Relaxed structures from a DFT study of the aqueous cleavage of the Si-N bond of Si(NH2)3-NHCH3 (a cluster model of SiCN) by HF with H3O⁺; 3 further explicit waters, its parts already together

They can include metastable forms and fragments. Learned potentials proposed many of the starting structures.

An intermediate (1 C, 1 F, 20 H, 4 N, 4 O and 1 Si atoms, charge +1, singlet), relaxed in B3LYP-D4 in a continuum of water:
31
pbc="F F F"
C -0.739 2.977 -1.097
N -1.043 1.648 -0.514
Si 0.374 0.361 -0.003
N 0.719 1.397 1.64
N 0.23 -0.467 -1.776
N 1.897 -0.772 0.464
F 1.513 1.407 -0.729
O -0.715 -0.63 0.693
O -2.569 0.481 2.112
O 1.363 -3.179 -1.162
O -0.862 -3.151 0.345
H -0.212 2.845 -2.049
H -1.669 3.536 -1.265
H -0.096 3.539 -0.408
H -3.415 0.246 1.705
H 0.204 2.283 1.692
H 1.706 1.65 1.752
H 0.553 0.139 -2.536
H 0.762 -1.344 -1.85
H 1.89 -1.662 -0.064
H 2.809 -0.334 0.302
H 0.444 0.861 2.468
H 1.923 -3.962 -1.063
H -1.68 1.154 -1.147
H 1.861 -1.042 1.451
H -0.801 -2.131 0.51
H -1.617 1.774 0.329
H 0.56 -3.334 -0.593
H -1.863 0.001 1.556
H -0.739 -0.726 -1.982
H -0.787 -3.562 1.219
